Computed values

Crystal, Space group, System, Functional, Remark, Isotropic ¹⁷⁷Hf hyperfine coupling a [MHz], Axial ¹⁷⁷Hf hyperfine coupling b (A∥ = a + 2b) [MHz]
ordered Hf0.5Zr0.5O2, Pc, "native oxygen interstitial paired with a silicon substitutional on hafnium (O(i)–Si(Hf)), polar orthorhombic phase, Hf and Zr in alternate (001) planes, charge -1, spin 1/2, about C1 symmetry, nucleus: Hf with 7 O at 2.04 to 2.22 Å, 3.42 Å from the atom with the most spin", r2SCAN on HSE06 geometries, this charge is never the stable one; the isotropic part lacks core polarization, -10.4, 1.19
baddeleyite-type HfO2, -, "sulfur substitutional on oxygen paired with an aluminum substitutional on hafnium (S(O)–Al(Hf)), charge 0, spin 1/2, on the O site with 3 Hf at a mean 2.08 Å, about C1 symmetry, nucleus: Hf with 7 O at 2.08 to 2.24 Å and 1 S at 3.02 Å, 3.02 Å from the atom with the most spin", DD-PBE0 on HSE06 geometries, this charge is never the stable one; the isotropic part lacks core polarization, -11.6, 0.35
zircon-type HfO4Si, -, "scandium substitutional on hafnium (Sc(Hf)), charge +1, spin 1, about C1 symmetry, nucleus: Hf with 8 O at 2.06 to 2.28 Å, 4.07 Å from the atom with the most spin", DD-PBE0 on HSE06 geometries, "a lower, rearranged state exists; the isotropic part lacks core polarization", -9.09, -0.34